When an O atom (bonded to 2 In and 1 Zn; 3.21 Å from the defect) at interstitial H (charge +1; as a hydroxyl; nearest metals Zn at 2.7 Å, Zn at 2.7 Å, Zn at 2.7 Å, Zn at 3.5 Å and In at 3.8 Å) in amorphous InGaZnO4 of low density (5.24 g/cm³) is calculated with LAK on r2SCAN geometries (remark: such values missed their lab check; a learned potential made the glass; the sign means little, as η is near 1), the nuclear quadrupole coupling constant C_Q of ¹⁷O is -4.18 MHz.